{"compound": "zinc-blende CdTe", "space_group": "F-43m", "system": "Fe on Cd's site", "method": "r2SCAN+rVV10", "number of unpaired electrons (q = +1)": 5, "number of unpaired electrons (q = 0)": 4, "Fe site-projected magnetic moment inside the PAW augmentation sphere, defect charge +1 [μ_B]": 3.63, "Fe site-projected magnetic moment inside the PAW augmentation sphere, defect charge 0 [μ_B]": 3.41}
{"compound": "ordered Ge₀.₂₅Si₀.₇₅", "space_group": "P4̄m2", "system": "substitutional Rh impurity at the Ge site, chemically ordered alloy", "method": "r²SCAN", "remark": "the spin is unsure", "number of unpaired electrons (q = +1)": 0.0, "number of unpaired electrons (q = 0)": 1, "number of unpaired electrons (q = -1)": 0.0, "Rh site-projected magnetic moment inside the PAW augmentation sphere, defect charge 0 [μ_B]": 0.22}
{"compound": "monoclinic HfO2", "space_group": "P21/c", "system": "Ba on Hf's site", "method": "r²SCAN", "number of unpaired electrons (q = +4)": 0.0, "number of unpaired electrons (q = +2)": 0.0, "number of unpaired electrons (q = 0)": 0.0, "number of unpaired electrons (q = -1)": 1, "number of unpaired electrons (q = -2)": 0.0}
{"compound": "hafnon (hafnium orthosilicate)", "system": "substitutional In impurity at the Si site", "method": "r²SCAN", "number of unpaired electrons (q = +3)": 0.0, "number of unpaired electrons (q = +2)": 1, "number of unpaired electrons (q = +1)": 0.0, "number of unpaired electrons (q = 0)": 1, "number of unpaired electrons (q = -1)": 0.0, "number of unpaired electrons (q = -3)": 0.0}
{"compound": "rhombohedral yttrium oxyfluoride", "system": "substitutional C impurity at the F site", "method": "r²SCAN", "remark": "the spin is unsure", "number of unpaired electrons (q = +5)": 0.0, "number of unpaired electrons (q = +3)": 0.0, "number of unpaired electrons (q = +1)": 2, "number of unpaired electrons (q = -1)": 2, "number of unpaired electrons (q = -2)": 1, "number of unpaired electrons (q = -3)": 0.0}
{"compound": "ceria (cerium dioxide)", "space_group": "Fm3̄m", "system": "N interstitial", "method": "r²SCAN", "remark": "the spin is unsure; a lower state may be missing", "number of unpaired electrons (q = +3)": 0.0, "number of unpaired electrons (q = +2)": 1, "number of unpaired electrons (q = +1)": 0.0, "number of unpaired electrons (q = -1)": 0.0, "number of unpaired electrons (q = -3)": 0.0, "N site-projected magnetic moment inside the PAW augmentation sphere, defect charge +2 [μ_B]": 0.35}
{"compound": "cubic Y2O3", "space_group": "Ia-3", "system": "La on Y's site, on the 8a site with 6 O neighbours at a mean 2.28 Å", "method": "r²SCAN", "number of unpaired electrons (q = 0)": 0.0, "number of unpaired electrons (q = -1)": 1, "La site-projected magnetic moment inside the PAW augmentation sphere, defect charge -1 [μ_B]": 0.12}
{"compound": "2H-MoS2", "space_group": "P63/mmc", "system": "Rh on Mo's site", "method": "r2SCAN+rVV10", "remark": "the spin is unsure", "number of unpaired electrons (q = -1)": 0.0}
{"compound": "ZnInGaO₄ (indium gallium zinc oxide)", "space_group": "R3m", "system": "substitutional Fe impurity at the Ga site", "method": "r²SCAN", "number of unpaired electrons (q = +1)": 4, "number of unpaired electrons (q = 0)": 5, "Fe site-projected magnetic moment inside the PAW augmentation sphere, defect charge +1 [μ_B]": 3.35, "Fe site-projected magnetic moment inside the PAW augmentation sphere, defect charge 0 [μ_B]": 4.07}
{"compound": "B₄C (boron carbide)", "space_group": "Cm", "system": "Ni interstitial", "method": "r²SCAN", "remark": "a lower state may be missing", "number of unpaired electrons (q = +2)": 2, "number of unpaired electrons (q = +1)": 1, "number of unpaired electrons (q = 0)": 0.0, "number of unpaired electrons (q = -2)": 0.0, "Ni site-projected magnetic moment inside the PAW augmentation sphere, defect charge +2 [μ_B]": 0.93, "Ni site-projected magnetic moment inside the PAW augmentation sphere, defect charge +1 [μ_B]": 0.51}
{"compound": "α-gallium(III) oxide", "system": "substitutional B impurity at the Ga site", "method": "r²SCAN", "number of unpaired electrons (q = +4)": 0.0, "number of unpaired electrons (q = +3)": 1, "number of unpaired electrons (q = +2)": 0.0, "number of unpaired electrons (q = +1)": 1, "number of unpaired electrons (q = 0)": 0.0}
{"compound": "zinc-blende GaSb", "space_group": "F-43m", "system": "Ni on Ga's site", "method": "r2SCAN+rVV10", "number of unpaired electrons (q = 0)": 1, "number of unpaired electrons (q = -1)": 0.0, "number of unpaired electrons (q = -2)": 1}
{"compound": "zinc blende ZnSe", "space_group": "F4̄3m", "system": "substitutional Ti impurity at the Zn site", "method": "r²SCAN", "remark": "the spin is unsure", "number of unpaired electrons (q = +2)": 0.0, "number of unpaired electrons (q = +1)": 1, "number of unpaired electrons (q = 0)": 2, "Ti site-projected magnetic moment inside the PAW augmentation sphere, defect charge +1 [μ_B]": 0.92, "Ti site-projected magnetic moment inside the PAW augmentation sphere, defect charge 0 [μ_B]": 1.61}
{"compound": "CuAu-ordered Ga₀.₅Al₀.₅As", "space_group": "P4̄m2", "system": "substitutional W impurity at the Al site, chemically ordered alloy", "method": "r²SCAN", "remark": "the spin is unsure", "number of unpaired electrons (q = +1)": 2, "number of unpaired electrons (q = 0)": 1, "number of unpaired electrons (q = -1)": 0.0, "W site-projected magnetic moment inside the PAW augmentation sphere, defect charge +1 [μ_B]": 1.58, "W site-projected magnetic moment inside the PAW augmentation sphere, defect charge 0 [μ_B]": 0.82}
{"compound": "wurtzite cadmium sulphide", "space_group": "P6₃mc", "system": "substitutional P impurity at the S site", "method": "r2SCAN+rVV10", "number of unpaired electrons (q = +3)": 0.0, "number of unpaired electrons (q = 0)": 1, "number of unpaired electrons (q = -1)": 0.0}
{"compound": "zinc blende aluminum arsenide", "system": "substitutional O impurity at the As site", "method": "r²SCAN", "number of unpaired electrons (q = +1)": 0.0, "number of unpaired electrons (q = 0)": 1, "number of unpaired electrons (q = -1)": 0.0}
{"compound": "MgO (magnesia)", "space_group": "Fm3̄m", "system": "Cu interstitial", "method": "r²SCAN", "remark": "the spin is unsure; a lower state may be missing", "number of unpaired electrons (q = +2)": 1, "number of unpaired electrons (q = +1)": 0.0, "number of unpaired electrons (q = 0)": 1, "Cu site-projected magnetic moment inside the PAW augmentation sphere, defect charge +2 [μ_B]": 0.48}
{"compound": "3C-silicon carbide", "system": "substitutional Cd impurity at the Si site", "method": "r²SCAN", "remark": "the spin is unsure", "number of unpaired electrons (q = +1)": 3, "number of unpaired electrons (q = 0)": 2, "number of unpaired electrons (q = -1)": 1, "number of unpaired electrons (q = -2)": 0.0, "Cd site-projected magnetic moment inside the PAW augmentation sphere, defect charge 0 [μ_B]": 0.14, "Cd site-projected magnetic moment inside the PAW augmentation sphere, defect charge -1 [μ_B]": 0.07}
{"compound": "Al₇BN₈", "space_group": "Cm", "system": "substitutional Hf impurity at the B site, chemically ordered alloy", "method": "r²SCAN", "number of unpaired electrons (q = +1)": 0.0, "number of unpaired electrons (q = 0)": 1}
{"compound": "c-silicon", "system": "C interstitial", "method": "r²SCAN", "remark": "the spin is unsure; a lower state may be missing", "number of unpaired electrons (q = +1)": 1, "number of unpaired electrons (q = 0)": 0.0, "number of unpaired electrons (q = -1)": 1, "C site-projected magnetic moment inside the PAW augmentation sphere, defect charge +1 [μ_B]": 0.33, "C site-projected magnetic moment inside the PAW augmentation sphere, defect charge -1 [μ_B]": 0.02}
{"compound": "tetragonal PTO", "system": "substitutional Zn impurity at the Ti site", "method": "r²SCAN", "number of unpaired electrons (q = -1)": 1, "number of unpaired electrons (q = -2)": 0.0}
{"compound": "ordered ZnSe₀.₂₅S₀.₇₅", "space_group": "P4̄3m", "system": "substitutional Sb impurity at the Se site, chemically ordered alloy", "method": "r²SCAN", "remark": "the spin is unsure", "number of unpaired electrons (q = +5)": 0.0, "number of unpaired electrons (q = +1)": 2, "number of unpaired electrons (q = 0)": 1, "number of unpaired electrons (q = -1)": 0.0, "Sb site-projected magnetic moment inside the PAW augmentation sphere, defect charge +1 [μ_B]": 0.51}
{"compound": "Dy2O3", "space_group": "Ia-3", "system": "interstitial Cl", "method": "r²SCAN", "remark": "the spin is unsure; a lower state may be missing", "number of unpaired electrons (q = +1)": 0.0}
{"compound": "zinc blende aluminium phosphide", "space_group": "F4̄3m", "system": "Si interstitial", "method": "r²SCAN", "remark": "the spin is unsure; a lower state may be missing", "number of unpaired electrons (q = +3)": 1, "number of unpaired electrons (q = +2)": 0.0, "number of unpaired electrons (q = +1)": 1, "number of unpaired electrons (q = 0)": 0.0}